Task: estimate the PBEsol result for SnMo₂B (R3m).
Answer: volume 15 Å³/atom